First-principles data

1. CsNa2Au3Bi2 (space group #166): HSE06 calculated smallest valence-to-conduction band gap at the same k-point 0.438 eV
2. VPtTe4 (space group #164): PBEsol calculated band gap 0.00 eV
3. AgIn2PSe2 (space group #119): PBEsol calculated band gap 0.00 eV
4. YGaAl2N4 (space group #8): PBEsol static dielectric constant ε_0 11.2
5. MgAg2SiS4 (space group #82): PBEsol lowest q = 0 optical phonon frequency ν_opt (minus sign if imaginary) 30.84 cm^-1, mean high-frequency relative permittivity 6.136, long-wavelength refractive index n_∞ averaged over polarisation directions 2.477, optical anisotropy Δn (n_e − n_o) -0.074
6. Mg3STe2 (space group #164): HSE06 calculated smallest valence-to-conduction band gap at the same k-point 1.998 eV
7. Cs2AuI (space group #63): HSE06 (remark: doubtful: it relaxed to a cell whose proportions differ from the given one's by over 8%) calculated band gap 2.20 eV
8. In4AlP2As3 (space group #160): PET-OMat-S (machine-learned potential) enthalpy of formation -0.27 eV/atom